First-principles data

Task: estimate the HSEsol result for a neutral missing Mg atom (14-fold site) in CuAuRh₂Mg₄ (R3̄m, rhombohedral) (32-atom supercell).
Answer: density of states N(E) averaged over approximately EF ± 0.4 eV 0.295 states/eV per atom

Task: estimate the DFT-PBEsol result for Pb₅Se₂Te₃ (I4/mmm, tetragonal).
Answer: calculated bandgap 0.34 eV